First-principles data

compound & symmetry & case & method & remark & result \\
\hline
otherwise H-covered Ge(001)-2×1 & - & reaction Br* + H* → HBr(g) (recombinative desorption) at neighbouring atoms of two dimers in one row (Ge-Br and Sn-H), 2.56 nm² cell & HSE06-D3(BJ)//r2SCAN+rVV10 with a ωB97M-V cluster correction & not checked against measurements & reaction energy (to the separated products) 2.26 eV; reaction energy (to the adsorbed products, before desorption) 1.83 eV; desorption energy of the gaseous product 0.43 eV \\
cubic AlSb & - & S at the Sb position, q = +1 & DFT-PBEsol & - & distance from S to Al (the 4 nearest Al) 2.53 Å; stretching force constant between S and Al (the 4 nearest Al) 1.4 eV/Å² \\
polar orthorhombic (Pca21) HfO2 with S on 3.12% of the anion sites & - & stress-free, Hf32O62S2 cell & DFT (r2SCAN) & not checked against measurements & mean optical permittivity 4.91 \\
amorphous phase of In-Ga-Zn-O with 3:1:1 cation stoichiometry & - & In atom (bonded to 6 O; 2.68 Å from the defect) at an O vacancy holding two H (charge +2; as one H on metal and a hydroxyl; the missing O was bonded to 4 In; nearest metals In at 2.1 Å, In at 2.5 Å, In at 2.6 Å, In at 3.1 Å and In at 3.7 Å) & LAK on r2SCAN geometries & such values missed their lab check, which had only other elements; a learned potential made the glass & quadrupole coupling C_Q of ¹¹⁵In 167 MHz \\
the reaction Cu(iPr-amd)* → Cu(CH3CH(CH2)NC(CH3)NCH(CH3)CH3)* + H* on Al-terminated θ-CuAl2(001) precovered with 16.4 H per nm² & - & 1.83 nm² cell, iPr-amd: N,N'-diisopropylacetamidinate & harmonic transition-state theory on RPBE//rev-vdW-DF2 & the surface itself rearranges; the layer rearranges into a higher form than its reference, and a lower one may exist; may include a further rebuilding of the surface; may be too fast, as any rise to the separated fragments isn't counted & log10 of the forward rate constant in s⁻¹ (200 °C) -9.4; log10 of the forward rate constant in s⁻¹ (300 °C) -5.6; log10 of the forward rate constant in s⁻¹ (400 °C) -2.9 \\
clean W(110) surface & - & one impact of a neutral 50 eV Ar atom, target at 0 K, bombarded at 55° to the normal, line of incidence 1.28 and 1.59 Å from two W atoms in the top surface plane, when the incident particle experiences the largest force & RPBE on r2SCAN geometries & not checked against measurements; one trajectory, not a mean & potential energy (relative to the slab at rest and the projectile far away) 14.44 eV \\
α-quartz GeO2 & P3_121, no. 152 & Br_i diffusion, path: the lowest for long-range travel along one line, charge -1 & DFT (r2SCAN) & a rival form or path lies close; not checked against measurements & migration barrier at a hydrostatic volume change of -1.5% 0.238 eV; migration barrier at a hydrostatic volume change of +1.5% 0.164 eV; migration barrier at -2% biaxial strain in the (001) plane 0.315 eV; migration barrier at +2% biaxial strain in the (001) plane 0.109 eV; migration barrier at -1% strain under uniaxial stress along [100] in the most favourable orientation 0.216 eV; migration barrier at +1% strain under uniaxial stress along [100] in the most favourable orientation 0.171 eV \\
amorphous In-Ga oxide (In:Ga = 1:2) & - & O atom (bonded to 2 In and 1 Ga; 3.76 Å from the defect) at interstitial H (charge +1; as a hydroxyl; nearest metals Ga at 2.4 Å, In at 2.8 Å, Ga at 2.8 Å, In at 3.0 Å and Ga at 3.1 Å) & DFT (r2SCAN) & such values missed their lab check; a learned potential made the glass & quadrupole coupling C_Q of ¹⁷O 5.33 MHz; field-gradient asymmetry η 0.12 \\